DFT results

crystal & space group & method & net spin moment [Bohr magnetons per atom] \\
\hline
LiInI & C2/m & r2SCAN+rVV10 & 0.0 \\
Mo$_3$O$_{12}$Sc$_2$ & Ia-3d, #230 & DFT-r2SCAN & 0.0 \\